DFT results

BEEF-vdW predicts that a film, in (0001) orientation, of Mg4 Pd1 Zn2 (~7 Å thick, indexed on the ordered crystal's axes) has a WF of 3.65 eV. PBEsol gives $\mathrm{Cu_{i}}$ (q = 0) in Ag5 Cl5 Hg4 P8 [C2/m] (pure-element reservoirs, 44-atom supercell) an energy of formation of 0.63 eV. HSE06 gives $\mathrm{Ba_{Lu}}$ in hexagonal LuH$_3$ (1 in every 6 substituted) a calculated occupied-unoccupied gap of 0.000 eV. optB88-vdW predicts that ordered Cs$_{0.5}$Rb$_{1.5}$TlCl$_5$ [Pmm2] (remark: doubtful: it includes the strain energy of another functional's geometry) has a formation energy of -1.67 eV atom⁻¹.